DFT results

amorphous Ga-Zn-O with Ga:Zn = 1:2, Zn atom (bonded to 4 O; 2.99 Å from the defect) at an O vacancy holding two H (charge 0; as two H on metals; the missing O was bonded to 1 Ga and 3 Zn; nearest metals Ga at 1.8 Å, Zn at 2.1 Å, Zn at 2.2 Å, Zn at 3.1 Å and Zn at 3.2 Å) by HSE06 on r2SCAN geometries (remark: such values missed their lab check; a learned potential made the glass; includes a lasting rearrangement of the glass) -> ⁶⁷Zn quadrupole coupling C_Q (eQV_zz/h) 28.4 MHz
amorphous In-Zn oxide (In:Zn = 1:2), Zn atom (bonded to 4 O at 1.93 to 2.00 Å), defect-free, quenched sample 7 by HSE06 on r2SCAN geometries (remark: such values missed their lab check; a learned potential made the glass) -> ⁶⁷Zn quadrupole coupling C_Q (eQV_zz/h) 23.9 MHz
amorphous Ga-Zn-O with Ga:Zn = 1:5, Zn atom (bonded to 4 O; 3.10 Å from the defect) at an O vacancy holding two H (charge +2; as one H on metal and a hydroxyl; the missing O was bonded to 1 Ga and 3 Zn; nearest metals Ga at 1.8 Å, Zn at 1.9 Å, Zn at 2.5 Å, Ga at 3.2 Å and Zn at 3.2 Å) by r2SCAN (remark: such values missed their lab check; a learned potential made the glass) -> ⁶⁷Zn quadrupole coupling C_Q (eQV_zz/h) 34.8 MHz, electric-field-gradient (EFG) asymmetry η 0.33
amorphous Ga-Zn-O with Ga:Zn = 1:1, Zn atom (bonded to 4 O; 2.28 Å from the defect) at interstitial H (charge -1; as H on metal; nearest metals Zn at 1.7 Å, Zn at 1.8 Å, Zn at 2.3 Å, Zn at 2.4 Å and Zn at 2.7 Å) by r2SCAN (remark: such values missed their lab check; a learned potential made the glass; usually not the lowest form at this charge; includes a lasting rearrangement of the glass) -> ⁶⁷Zn quadrupole coupling C_Q (eQV_zz/h) 11.8 MHz, electric-field-gradient (EFG) asymmetry η 0.68